Calculated properties

* W diffusion along the coincidence interface of Mo(001) with TiN(001), matched at 8:9 surface cells, rotated by 45°, TiN strained by -0.7% and -0.7%: RPBE (remark: the same calculation in r2SCAN missed its lab check; an idealized interface) energy of W in the substitutional position above its ground-state configuration there 0.00 eV, energy of the W_Mo–V_Mo pair relative to the most stable W state there 0.38 eV, energy difference between the W interstitial or interstitialcy and the most stable state of W there 1.64 eV